Crystal; Symmetry; System; Functional; Remark; Result
AlIr; Pm-3m, #221; unsupported nanowire of diameter 0.96 nm with its axis along [111], made, 28 atoms per repeat, as Al14Ir14, 300 K, current along the wire; PBEsol + non-self-consistent spin-orbit coupling on rescaled r2SCAN geometries; "not checked against measurements; functionals differ widely on its moments; the k-mesh may miscount a channel"; "G_ball (ΔEF = -0.2 eV) 3.24 G₀; G_ball (ΔEF = -0.1 eV) 3.17 G₀; G_ball (ΔEF = +0.1 eV) 3.16 G₀; G_ball (ΔEF = +0.2 eV) 2.66 G₀"
osmium; P6₃/mmc, #194; unsupported nanowire of diameter 0.81 nm with its axis along [2-1-10], made, 10 atoms per repeat, 300 K, current along the wire; r2SCAN meta-GGA; "not checked against measurements; magnetic here, unlike the bulk, perhaps spuriously; functionals differ widely on its moments; its moments gain little, and may vanish with more k-points"; "G_ball (ΔEF = -0.2 eV) 8.82 G₀; G_ball (ΔEF = -0.1 eV) 9.17 G₀; G_ball (ΔEF = +0.1 eV) 11.0 G₀; G_ball (ΔEF = +0.2 eV) 10.1 G₀"
gold; Fm-3m, #225; unsupported nanowire of diameter 1.56 nm with its axis along [100], made, 45 atoms per repeat, 300 K, current along the wire; RPBE on rescaled r2SCAN geometries; not checked against measurements; "ballistic conductance Gb 17.8 G₀; ballistic Landauer conductance per cross-sectional area G/A 0.694 ×10¹⁵ S/m²; ballistic conductance per area normalized to the bulk value 0.827; (σ/τ)/(σ/τ)_bulk at equal constant τ 0.704"
cobalt monoaluminide; Pm-3m, #221; unsupported nanowire of diameter 1.06 nm with its axis along [111], made, 38 atoms per repeat, as Al19Co19, 300 K, current along the wire; RPBE on rescaled PBEsol geometries; not checked against measurements; "ballistic conductance Gb 6.79 G₀; ballistic Landauer conductance per cross-sectional area G/A 0.582 ×10¹⁵ S/m²; ballistic conductance per area normalized to the bulk value 1.38; (σ/τ)/(σ/τ)_bulk at equal constant τ 0.767; majority-spin fraction of the ballistic conductance 34 %"
copper; Fm-3m, #225; unsupported nanowire of diameter 1.68 nm with its axis along [100], made, 69 atoms per repeat, 300 K, current along the wire; r2SCAN meta-GGA; "not checked against measurements; the k-mesh may miscount a channel"; "ballistic conductance Gb 26.8 G₀; ballistic Landauer conductance per cross-sectional area G/A 0.940 ×10¹⁵ S/m²; ballistic conductance per area normalized to the bulk value 0.850; (σ/τ)/(σ/τ)_bulk at equal constant τ 0.678"
WSi2; I4/mmm; free-standing 0.57 nm diameter [100] nanowire, 6 atoms per repeat, as W2Si4, 300 K, current along the wire; PBEsol + non-self-consistent spin-orbit coupling on rescaled r2SCAN geometries; "not checked against measurements; partly reconstructed from the ideal cut; very sensitive to the Fermi level"; "G_ball (ΔEF = -0.2 eV) 3.12 G₀; G_ball (ΔEF = -0.1 eV) 2.76 G₀; G_ball (ΔEF = +0.1 eV) 1.91 G₀; G_ball (ΔEF = +0.2 eV) 3.68 G₀"
dipalladium silicide; P-62m, #189; unsupported nanowire of diameter 0.47 nm with its axis along [2-1-10], made, 8 atoms per repeat, as Pd5Si3, 300 K, current along the wire; PBEsol on rescaled r2SCAN geometries; "not checked against measurements; partly reconstructed from the ideal cut; functionals differ widely on its moments; another spin state competes"; "ballistic conductance Gb 1.74 G₀; ballistic Landauer conductance per cross-sectional area G/A 0.782 ×10¹⁵ S/m²; ballistic conductance per area normalized to the bulk value 2.22; (σ/τ)/(σ/τ)_bulk at equal constant τ 1.52"
wolfram; Im-3m, #229; unsupported nanowire of diameter 0.76 nm with its axis along [100], made, 9 atoms per repeat, 300 K, current along the wire; r2SCAN meta-GGA; not checked against measurements; "ballistic conductance Gb 12.9 G₀; ballistic Landauer conductance per cross-sectional area G/A 2.20 ×10¹⁵ S/m²; ballistic conductance per area normalized to the bulk value 2.51; (σ/τ)/(σ/τ)_bulk at equal constant τ 1.92"